{"formula": "orthorhombic Ho6Co2Al", "sg": "Immm, No. 71", "xc": "r2SCAN meta-GGA", "remark": "4f moments left out", "d ln μ/d ln V of the magnetic moment μ": 8.69, "bulk modulus of elasticity [GPa]": 56.6}
{"formula": "monoclinic AuMo6Se6", "sg": "C2/m, No. 12", "xc": "r2SCAN+rVV10", "⟨ε2^inter⟩ (800–2500 nm)": 4.6}